{"compound": "Ba2SSe3Ti", "space_group": "Immm, No. 71", "method": "r²SCAN+rVV10", "minimum Ti–S interatomic distance [Å]": 2.38, "minimum Ti–Se interatomic distance [Å]": 2.48, "minimum Ba–Se interatomic distance [Å]": 3.23}
{"compound": "CuNa2P", "space_group": "Cmcm, No. 63", "method": "DFT (r2SCAN)", "elastic constant C44 [GPa]": 43.2, "elastic constant C55 [GPa]": 15.7, "elastic constant C66 [GPa]": 11.9}
{"compound": "Lu6MoSb2", "space_group": "P-62m, No. 189", "method": "r²SCAN+rVV10", "absorption cross section per particle volume (C_abs/V) for a small sphere immersed in water, 400 to 700 nm [μm²/μm³]": 16, "absorption cross section per particle volume (C_abs/V) for a small sphere immersed in water, 700 to 1350 nm [μm²/μm³]": 4.9}
{"compound": "Sc2HfSi2", "space_group": "P4/mbm", "method": "DFT (r2SCAN)", "Sc 3d PDOS at EF (states/eV/Sc atom)": 0.81, "Hf 5d PDOS at EF (states/eV/Hf atom)": 1.77, "Si 3p PDOS at EF (states/eV/Si atom)": 0.27}
{"compound": "Al5Ni4Pd", "space_group": "P4/mmm, No. 123", "method": "DFT (r2SCAN)", "ρλ product along the least favorable axis [×10⁻¹⁶ Ω m²]": 9.73}
{"compound": "Ba2Bi2Sn3", "space_group": "C2/m, No. 12", "method": "r²SCAN+rVV10", "principal EFG component Vzz at the Ba site [×10²¹ V/m²]": -4.47, "asymmetry parameter of the electric field gradient at Ba": 0.10, "abs(CQ) for Ba [MHz]": 25.5, "highest zero-field quadrupole resonance frequency of the Ba nuclei [MHz]": 12.8, "principal EFG component Vzz at the Bi site [×10²¹ V/m²]": -60.5, "asymmetry parameter of the electric field gradient at Bi": 0.95}
{"compound": "AlLa2Rh3Si4", "space_group": "P-4m2, No. 115", "method": "DFT (r2SCAN)", "bulk elastic modulus [GPa]": 137}
{"compound": "GeLi3S8Sc3", "space_group": "R-3m, No. 166", "method": "DFT (r2SCAN)", "splitting of the top two valence bands [eV]": 0.00}